When a surface Cu atom (bonded to H and 9 Cu, and to Si of the adsorbate; 0.1 Å above the adsorbate-free surface's top heavy atom) beside the adsorbed product of the step SiH3(NiPr2) → SiH3* + NiPr2* on pristine Cu(111) (at a coverage of 1.14/nm²) is calculated with r2SCAN+rVV10 (remark: the product may have lower forms), the internuclear distance of the copper-hydrogen bond is 1.79 angstrom, the length of the shortest copper–copper bond is 2.50 angstrom, the longest Cu–Cu bond length is 2.61 angstrom and the distance from surface Cu to the bonded Si atom of the adsorbate is 2.40 angstrom.